MS1 gives ordered Ta0.5Nb0.5 (I41/amd, no. 141) a cell volume per atom of 17.7 Å³ per atom.
HISS gives NiMo5Nb6 (Immm, no. 71) a cell volume per atom of 16.1 Å³ per atom.
rVV10 predicts that 1T-SiTe2 (P-3m1) (+1.5% uniaxial strain along [11-20]) has a cell volume per atom of 28.8 Å³ per atom.
r2SCAN meta-GGA predicts that CoTaSc2 (Imm2, no. 44) has a cell volume per atom of 18.2 Å³ per atom.
DFT (PBEsol) predicts that InMnRh2 (P4/mmm, no. 123) has a cell volume per atom of 14.8 Å³ per atom.
PET-OMat-S (machine-learned potential) predicts that RuNiAl3 (P3m1, no. 156) has a cell volume per atom of 14.8 Å³ per atom.
r2SCAN meta-GGA gives Nb2SnPb3O9 (P4/mmm, no. 123) (at 1.5 GPa) a cell volume per atom of 13.4 Å³ per atom.
r2SCAN meta-GGA gives Pt9Cr2Ti (P4/mmm, no. 123) a cell volume per atom of 14.9 Å³ per atom.